SrCa2WN4 (space group Pmn21, no. 31) by r2SCAN -> lattice constant a 7.799 Å, lattice constant b 6.479 Å, lattice constant c 5.546 Å